Computed values

According to MACE-MPA-0 (machine-learned potential), a neutral Xe interstitial defect (Xe(i)) in cubic Ag3AsO4 [P-43n] (32-atom cell, from the pure elements) has a formation energy of 3.08 eV.
At the r2SCAN meta-GGA level, a Pd substitutional on Co (Pd(Co)) in cubic Laves phase TiCo2 (1 in 16) shows a substitution energy of 0.25 eV.